DFT results

| Compound | Space group | System | Method | Result | experiment |
|---|---|---|---|---|---|
| SrNiO3 | P63mc | (10-10) surface, 4.6 Å film | HSE06+BSE | binding energy of the lowest direct exciton 2.247 eV; energy of the lowest bright exciton 2.534 eV | - |
| hexagonal BN (boron nitride) | P-6m2 | - | HSE06+BSE | binding energy of the lowest direct exciton 0.823 eV; energy of the lowest bright exciton 5.049 eV; refractive index at 589 nm with excitons 2.120 | BN (hexagonal, P63/mmc): exciton binding energy 130 meV; BN (phase not stated): refractive index 2.117 (at 589 nm, 4-coordinate polymorph) |
| trigonal InGaSSe | P3m1 | 2D sheet, thickness 1 layer | HSE06+BSE | binding energy of the lowest direct exciton 0.560 eV; energy of the lowest bright exciton 1.733 eV | - |
| cubic perovskite potassium tantalate | - | - | HSE06+BSE | binding energy of the lowest direct exciton 0.442 eV; refractive index at 589 nm with excitons 2.339 | refractive index 2.24 (cubic perovskite, single crystal, paraelectric phase) |